Computed values

GaAlTe3 (space group Cc), (010) surface
functional: r2SCAN+rVV10
E_vac − E_VBM: 5.19 eV

triclinic ordered Hf0.5Zr0.5O2(1-11) (space group P-1, #2)
functional: r2SCAN
E_vac − E_VBM: 6.87 eV